Calculated properties

Within r²SCAN, the (111) face of Zr2Al5Si in C2/m is found to have a vacuum work function of 4.01 eV.

Cs2NiGeO4 in Pca21 was studied in r2SCAN+U, where its calculated lowest direct bandgap equals 3.16 eV.

W2Mn3Si in P6_3/mmc was studied in r²SCAN, where its magnetic moment equals 0.00 μB per atom.

CsYNi4Hf4Te10 in Cm (temperature: 300) was studied in HSE06, where its c-axis lattice thermal conductivity at 300 K from the Boltzmann transport equation with HSE06 equals 0.09 W/m·K.